First-principles data

1. ZnHgCd2Te4 (Pmm2): PBEsol transverse elastic wave velocity in the polycrystal 1.580 km s⁻¹, Debye temperature Θ_D from the average sound velocity 165.4 K
2. Pt5PdAg2 (Amm2): PET-OMAD-S (machine-learned potential) transverse elastic wave velocity in the polycrystal 1.805 km s⁻¹, Debye temperature Θ_D from the average sound velocity 244.2 K
3. Ti3SnO8 (C222): PET-OMAD-S (machine-learned potential) transverse elastic wave velocity in the polycrystal 3.176 km s⁻¹, Debye temperature Θ_D from the average sound velocity 466.3 K
4. NbZnLaSrO6 (P1): HSE06 (remark: doubtful) transverse elastic wave velocity in the polycrystal 3.145 km s⁻¹, Debye temperature Θ_D from the average sound velocity 448.7 K
5. CoV2 (Fmmm): PBEsol transverse elastic wave velocity in the polycrystal 3.036 km s⁻¹, Debye temperature Θ_D from the average sound velocity 446.7 K
6. AgAuNi10 (C2/m): EAM (force field) transverse elastic wave velocity in the polycrystal 2.348 km s⁻¹, Debye temperature Θ_D from the average sound velocity 342.3 K
7. Mg4SnZnO6 (C2/m): PBEsol transverse elastic wave velocity in the polycrystal 3.057 km s⁻¹, Debye temperature Θ_D from the average sound velocity 465.5 K
8. ZnCd3S3Te (Pm): PBEsol transverse elastic wave velocity in the polycrystal 1.905 km s⁻¹, Debye temperature Θ_D from the average sound velocity 217.1 K
9. GeSi4C5 (I-4): r2SCAN transverse elastic wave velocity in the polycrystal 7.139 km s⁻¹, Debye temperature Θ_D from the average sound velocity 1063 K
10. RuNi2Nb2Ti (I4/mmm): PBEsol transverse elastic wave velocity in the polycrystal 2.747 km s⁻¹, Debye temperature Θ_D from the average sound velocity 381.5 K
11. Cs2AuInH6 (Cm): HSE06 transverse elastic wave velocity in the polycrystal 0.916 km s⁻¹, Debye temperature Θ_D from the average sound velocity 106.6 K
12. Mg3HfTi2Zr3Pd3 (Cmm2): PET-OMat-S (machine-learned potential) transverse elastic wave velocity in the polycrystal 2.174 km s⁻¹, Debye temperature Θ_D from the average sound velocity 269.7 K
13. TlK2CsCl4 (P2/m): PBEsol transverse elastic wave velocity in the polycrystal 1.555 km s⁻¹, Debye temperature Θ_D from the average sound velocity 160.8 K
14. ZnAlRu3Ta (I4/mmm): MACE-MPA-0 (machine-learned potential) transverse elastic wave velocity in the polycrystal 3.074 km s⁻¹, Debye temperature Θ_D from the average sound velocity 417.5 K
15. Be3Mg2S4Se (Imm2): PBEsol transverse elastic wave velocity in the polycrystal 3.525 km s⁻¹, Debye temperature Θ_D from the average sound velocity 449.8 K
16. Sc2InAlGa2N6 (Pm): PBEsol transverse elastic wave velocity in the polycrystal 4.471 km s⁻¹, Debye temperature Θ_D from the average sound velocity 678.8 K